Simulation summary

Ca on Ga's site in wurtzite GaN in P63mc (charge 0, spin 1/2, about Cs symmetry, nucleus: Ga with 4 N at 1.94 to 1.96 Å, 3.4 Å from the atom with the most spin, mean of 2 alike) was studied in r2SCAN on HSE06 geometries (remark: the isotropic part lacks core polarization; in a test radical the isotropic part was over 25% off the all-electron value), where its A_iso(⁶⁹Ga) equals -8.97 MHz and its ⁶⁹Ga anisotropic hyperfine parameter b (A∥ = a + 2b) equals 0.40 MHz.